DFT results

Calculations on B20 CoGe (P213) with r²SCAN yield a first-step sulfur uptake by weight of starting material of 32.5 %.
Calculations on hexagonal NiPdSi (No. 189) with r²SCAN yield a first-step sulfur uptake by weight of starting material of 33.2 %.
Calculations on AgRhTe2 (R3m) with r²SCAN yield a first-step sulfur uptake by weight of starting material of 2.8 %.
With r²SCAN, we obtain for CoTe2 (P-3m1) a first-step sulfur uptake by weight of starting material of 13.6 %.
With r²SCAN, we obtain for orthorhombic NiP (No. 61) a first-step sulfur uptake by weight of starting material of 35.8 %.
With r²SCAN, we obtain for trigonal Ni5P4 (No. 156) a first-step sulfur uptake by weight of starting material of 41.0 %.